Task: estimate the r2SCAN ΔSCF on r2SCAN+rVV10 geometries result for a surface Hf atom (bonded to 5 O, and to O of the adsorbate; 1.5 Å below the adsorbate-free surface's top heavy atom) beside intact adsorbed HCHO on (-111)-oriented monoclinic HfO2 after surface hydroxylation (2.3 × 10¹⁴ terminal and 2.3 × 10¹⁴ bridging OH groups/cm²) (surface coverage 0.76 nm⁻²) (remark: its lab check passed, but had no case like this; its calibration, in a metal, may not carry over; a bond of the surface opens; less sure for a transition metal in a compound).
Answer: Hf 4f7/2 binding energy (referenced to the vacuum level of the adsorbate-free surface, calibrated to one measured line) 21.22 eV